Calculated properties

According to hybrid DFT (HSE06), FeO3Ra (R3m, rhombohedral) has a highest Fe on-site moment magnitude within atom-centered spheres of 3.87 Bohr magnetons.
At the hybrid DFT (HSE06) level, FrK2Ag3As2 (R-3m) shows a calculated band gap of 1.52 eV.